Calculated properties

r2SCAN+rVV10 run on GaN(0001) with every top Ga atom capped, three in four by OH and one in four by H2O, reaction O-H* + SiH3(NiPr2) → O-SiH3* + HNiPr2 (first ligand exchange), surface cell area 1.05 nm² (remark: other bonds change too; the polar slab has an unscreened field) finished: r(Si-O), bond formed, in the product geometry = 1.63 Å